According to r²SCAN, K2TlLaO4 (space group P2/m) has a me* of 0.39 m_0.

According to r²SCAN, the dysprosium iron carbide Dy2FeC4 (space group Ibam) has a largest local spin moment inside an atomic sphere, neglecting 4f moments of 0.56 Bohr magnetons.

At the r²SCAN level, neodymium heptatantalate (space group P-6c2) shows a me* in the ab plane of 5.7 m_0 and an effective mass of electrons along the crystallographic c axis of 1.2 m_0.

At the r²SCAN level, Sr4Pt3Cu (space group Pmm2) shows a ρ × λ (worst axis) of 44.5 ×10⁻¹⁶ Ω m².

According to HSE, Cd4Te3S (space group Pmm2) has a theoretical energy gap of 1.4 eV.

According to r²SCAN, Mn5Ge (space group Cmmm) has a saturation magnetization of 0.33 T and a P(EF) of -2 %.

At the r²SCAN level, the zinc tantalum oxide Zn2Ta2O7 (space group C2/c) (remark: elastically unstable) shows an elastic constant C46 of -9.8 GPa.

At the r²SCAN level, Rb2Cd2O3 (space group P21/c) shows an electron effective mass in a direction tilted 3 degrees from the perpendicular to the ab plane of 0.26 m_0 and an electron effective mass perpendicular to that direction of 0.22 m_0.